Computed values

| compound | symmetry | theory | optimally tuned short-range exact-exchange fraction [%] | quadratic spread of the Wannier function used to tune the functional [Å²] |
|---|---|---|---|---|
| K2PdBr2Cl2 | No. 5 | an optimally tuned hybrid (PBE-based) | 45.4 | 1.68 |